DFT results

At the B3LYP-D4/C-PCM level, the fifth intermediate in the aqueous cleavage of the Si-N bond of Si(NH2)2F-NHSiH3 (a cluster model of silicon nitride) by HF2⁻ with NH4⁺ (3 further explicit waters, etchant at 1 mol/L, its parts already together, associative path; at this point: adduct) shows an interatomic distance r(Si-N) for the bond to the departing group of 1.974 Å.

At the RPBE//r²SCAN+rVV10 level, the reaction GeH4(g) → GeH3* + H* (dissociative adsorption) at the two atoms of one dimer (bare Si and bare Si) on clean Si(001)-2×1, with one Sb atom just under the site (2.36 nm² cell) (remark: not checked against measurements) shows an E_ads of the unreacted molecule (negative = bound) of -0.01 eV and a ΔE_rxn from the separated reactants to the product of -1.61 eV.

At the DFT (r2SCAN) level, slip by 1/2[1-10] on (111) in BAs (space group F-43m) (in the shuffle set, under 3% compressive strain along the plane's normal, counting the work against that constant stress) (remark: not checked against measurements) shows an unstable stacking fault energy γ_usf with relaxation only normal to the slip plane of 3425 mJ/m², a u_max/u_slip on the γ-line, with relaxation only perpendicular to the slip plane of 0.5 and a theoretical shear strength from the maximum slope of the γ-surface slip path, with relaxation only perpendicular to the slip plane of 35.02 GPa.

According to ωB97M-V/SMD//B3LYP-D4 with no outer waters, the formation of [Co(C₃H₄N₂)₂(H₂O)₄]²⁺ from [Co(C₃H₄N₂)(H₂O)₅]²⁺ and C₃H₄N₂ in aqueous solution with release of H₂O (ligand, in any protonation state: imidazole) (remark: this method missed its lab check; the method's mean absolute error on like measurements is 8.1 log units) has a log K for binding at 25 °C of 3.5 and a standard reaction Gibbs energy at 25 °C of -20.1 kJ/mol.

According to transition-state theory on rev-vdW-DF2//r²SCAN+rVV10, SiH4 adsorbed on amorphous HfO₂ with 6.7 OH/nm² (1.19 nm² cell, gas at 10 Pa) (remark: not checked against measurements; one patch of a glass that a learned potential made) has a lg θ_eq for molecular adsorption at 250 °C, with no reactions considered of -7.6.

At the HSE06 (partly with r²SCAN force constants) + T-matrix and Boltzmann transport level, antimony substituting for boron in cubic BP (charge +1, 1 unpaired electron, no free-carrier scattering) (remark: the same calculation in r2SCAN missed its lab check on dopants that give free carriers; leaves out scattering by the defect's spin or reorientation; from a small supercell, whose images affect the defect strongly) shows a κ_L at 300 K with 1 × 10¹⁷ defects/cm³ of 529 W/mK, a lattice component of the thermal conductivity at 300 K with 1 × 10¹⁸ defects per cm³ of 496 W/mK, a phonon thermal conductivity at 300 K and a defect density of 1 × 10¹⁹ cm⁻³ of 364 W/mK and a lattice thermal conductivity at 300 K for a defect concentration of 1 × 10²⁰ cm⁻³ of 142 W/mK.

At the DFT (r2SCAN) level, HfO₂:Ce (Pca2₁, Ce on 6.25% of cation sites) ((111) film at +3% biaxial strain, one quasi-random Hf30Ce2O64 cell, uniform polarization reversal with oxygen crossing the cation planes, through Pbcm) (remark: not checked against measurements) shows a ferroelectric switching barrier of 196.6 meV per formula unit, an energy of the polarization-reversed state with respect to the starting state, for a fixed dopant arrangement of -9.8 meV per formula unit and a ½ΔP on switching, c-axis component of 79.2 μC cm⁻².

According to rev-vdW-DF2, Mo(CH₃)Cl adsorbed on the Mo(110) surface has an intra-adsorbate Mo–Cl bond length of 2.41 Å.

According to optB88-vdW//r²SCAN+rVV10, the reaction Ru(tmm)(CO)3 → C7H5O3Ru* + H* (by C-H scission; Ru(tmm)(CO)3 = tricarbonyl(trimethylenemethane)ruthenium) at a full inhibitor layer of butanethiol (bound by BuSH → C4H9S* + ½ H2; 5.7 per nm²), less one molecule per cell, on clean Ru(0001) (1.57 nm² cell) (remark: not checked against measurements; an unconfirmed saddle) has a saddle-point energy relative to the isolated reactants of 0.63 eV, an activation energy E_a referenced to the adsorbed state of 1.33 eV and a transition-state destabilization by the inhibitor (positive if raised), inhibited minus uninhibited surface at their respective best sites of 3.36 eV.

At the hybrid DFT (HSE06) level, V_O+2F near the interface of a-SiO₂ on a-InGaZnO₄ (model 2) (6.6 Å into the amorphous InGaZnO4 from interface 1) (remark: one site in one model) shows a M_tot (spin) for charge state 0 of 0.00 μ_B.

According to DFT (r2SCAN), an N dangling bond bonded to two Si, close to the interface of Si₃N₄ on (001) Si (0.4 Å into the amorphous Si3N4 from interface 1) (remark: one site in one model; one charge is only metastable; the defect moves or rebonds away from this site; the same calculation in HSE06 missed its lab check) has a thermodynamic transition level ε(+1/0) relative to the Si valence band maximum of -0.05 eV.

According to r²SCAN+rVV10, wurtzite Al0.75Sc0.25N with O on 12.5% of the anion sites and compensating vacancies on 4.17% of the cation sites (stress-free, one quasi-random Al34Sc12N42O6 cell, single domain) has a clamped-ion piezoelectric constant e33 of -0.45 C m⁻², an internal-strain contribution to the piezoelectric constant e33 of 2.46 C m⁻² and a clamped-ion elastic stiffness C33 of 380 GPa.

At the HISS level, the complex formed by a gallium-site vacancy and tin substituting for gallium in wurtzite GaN (net spin 3 μB at charge +1 and 2 μB at charge 0) (remark: the spin is unsure) shows a total mass-weighted distortion ΔQ (+1/0) of 2.01 amu^½ Å and a maximum ionic displacement between the +1 and 0 charge states of 0.13 Å.

According to rev-vdW-DF2, solid Al2(C5H12N2)(Me)4 (molecular crystal, space group P2/c, 2 formula units per primitive cell) has a d_avg(Al–C) of 2.004 Å, a d_avg(Al–N) of 2.051 Å, a closest intermolecular H···H contact of 2.26 Å, a closest approach of carbon and hydrogen atoms in different molecules of 3.00 Å, a closest intermolecular C···C contact of 3.77 Å and a closest intermolecular Al···Al contact of 4.12 Å.

According to r²SCAN + T-matrix and Boltzmann transport, tungsten substituting for silicon in 3C-SiC (charge +2, no free-carrier scattering, 1e20 defects/cm³, 300 K, relaxation-time approximation) (remark: this method missed its lab check on dopants that give free carriers; the defect's scattering is probably a little low) has an upper cutoff frequency for 50% of the cumulative phonon thermal conductivity of 2.7 THz and a cutoff phonon mean free path for 50% accumulation of κ_lat of 280 nm.

According to DFT-PBEsol, N at the Σ3 (111)[1-10] symmetric tilt grain boundary in fcc Rh (one solute atom per 0.75 nm²) (remark: only its sign in r2SCAN was checked against measurements) has a Rice-Wang embrittlement energy per solute atom, signed negative for embrittlers and positive for cohesion enhancers, solute at its lowest-energy site on either fracture surface of -2.21 eV.

According to RPBE//rev-vdW-DF2, the Ni(CH₃)Cl + H → NiCl + CH₄ reaction with all species adsorbed on Al/Ni-terminated NiAl(110) (remark: the saddle is only one stage's, and another may be higher; DFT didn't follow the whole path) has an activation barrier with respect to the separately adsorbed reactants of 0.32 eV.

At the r²SCAN on r²SCAN+rVV10 geometries level, a surface Cu atom (bonded to 9 Cu, and to I of the adsorbate; level with the adsorbate-free surface's top heavy atom; one of 4 alike) beside intact adsorbed SiH2I2 on clean Cu(111) (coverage 1.14 per nm²) (remark: partly dissociated, with a bond stretched by over 18%; at best metastable, as a reacted form is lower) shows a Bader effective charge of copper in the ground state of 0.04 e and a Cu Bader charge (core-hole state, incl. hole charge) of 0.55 e.

At the DD-PBE0 level, interstitial O in amorphous In-Ga oxide (In:Ga = 2:1) (at a site where it rests at charge 0 as a peroxide ion, with O bonded to In at 2.18 Å, In at 2.23 Å, In at 2.26 Å, and O bonded to In at 2.17 Å, In at 2.43 Å, In at 2.56 Å) (remark: a learned potential made the glass; not checked against measurements, and a related check on crystals missed; a single hole may be bound too weakly; one site in one model) shows a (0/−) defect level below the bottom of the conduction band of 0.65 eV, a (−/2−) defect level below the bottom of the conduction band of 1.59 eV, a (0/−) defect level above the top of the valence band of 2.69 eV and a (−/2−) defect level above the top of the valence band of 1.76 eV.

At the HSE06 ΔSCF on r²SCAN+rVV10 geometries level, an O atom (in C2F3O2; bonded to C; accepting an H bond from O) of the adsorbed product of the step OH* + CF3COOH → O2CCF3* + H2O on (0001)-oriented α-Al₂O₃ with its surface hydroxylated to 15.3 bridging OH per nm² (coverage 0.73 per nm²) (remark: not checked against measurements; the product may have lower forms; less sure, as electrons probably drifted into a level that the hole pulls down) shows a chemical shift ΔE_b of the oxygen 1s binding energy relative to oxygen bonded to carbon in CF₃COOH vapour of -3.17 eV.

According to HSE06 on r²SCAN geometries, a Ga atom (bonded to 4 O; 3.53 Å from the defect) at an O vacancy (charge 0; the missing O was bonded to 1 In, 1 Ga and 2 Zn; nearest metals Ga at 1.7 Å, Zn at 1.7 Å, Zn at 1.9 Å, In at 2.8 Å and Ga at 3.5 Å) in amorphous In-Ga-Zn-O (In:Ga:Zn = 1:3:6) (remark: such values missed their lab check; a learned potential made the glass) has a C_Q (e²qQ/h) of ⁷¹Ga of 21.6 MHz.

According to ωB97X-D3(BJ), gaseous SOI2⁺ (doublet, rearranged, cation of: diiodooxosulfur) has a Hirshfeld charge q(S) of 0.46 e, a Hirshfeld charge q(O) of -0.16 e, a q_Hirshfeld per I atom of 0.35 e, a S Hirshfeld spin population of 0.00, an O Hirshfeld spin population of -0.01 and a Hirshfeld spin population per I atom of 0.51.

According to rev-vdW-DF2, SiHCH₃ adspecies on the Si termination of tetragonal MoSi₂(112) has a shortest adsorbate-surface Si-Si bond length of 2.28 Å, a shortest interfacial Si–Mo bond, adsorbate Si to surface Mo of 2.62 Å, an intra-adsorbate C–H bond length of 1.10 Å, an intra-adsorbate C–Si bond length of 1.89 Å and an intra-adsorbate Si–H bond length of 1.50 Å.

At the r²SCAN+rVV10 level, wurtzite AlN, 180° domain wall, (101̄0) wall plane (the zigzag inversion boundary IDB*, at +3% biaxial strain across the polar axis) (remark: not checked against measurements) shows a domain wall energy per unit area of 220.1 mJ/m², an energy barrier for domain-wall motion by one step, per unit area of 386.3 mJ/m², a zero-barrier field for rigid domain-wall motion at 0 K of 22 MV/cm and a polarization jump across the domain wall of 241.7 μC cm⁻².